a free-standing (111) film of 5 cation layers cut from polar orthorhombic (Pca21) Hf0.5Zr0.5O2, polar axis c, Hf and Zr in alternate planes, with 3 H2O taken up on each face per 45 Å² cell
functional: PBEsol on r2SCAN+rVV10 geometries
remark: not checked against measurements; sensitive to the arrangement of H
electron potential energy in vacuum outside the positive polar surface minus that outside the negative one: -1.62 eV